Calculated properties

| compound | symmetry | system | functional | calculated band gap Eg [eV] |
|---|---|---|---|---|
| Al1 Cu1 Nb1(110) | I4mm | 8.1-Å-thick slab | HSE06 | 0.00 |
| Br2 O1 Y2 | C2/m | atomically thin sheet, 2L | HISS+SOC | 0.49 |